crystal; symmetry; system; functional; remark; result
rhombohedral CaGeS2; #166; -; SevenNet-0 (machine-learned potential); -; stiffness matrix element C44 40.15 GPa
trigonal GaInPAs; #156; -1.2% equibiaxial strain in (0001); PBEsol; without LO-TO splitting; highest-frequency Γ mode without LO–TO splitting 321 cm^-1
monoclinic IrTi2HfSi4; #6; -; PBEsol; -; electronic DOS in a window of about ±0.2 eV centered on the Fermi energy 0.495 states/eV per atom
WTe2; -; two-dimensional structure, in-plane strain: +1%, biaxial; PBEsol; -; "mean NN distance 2.719 Å; separation of the outermost nuclei along the surface normal 3.599 Å; shortest Te nearest-neighbour distance 2.719 Å; longest Te bond length in the first coordination shell 2.719 Å"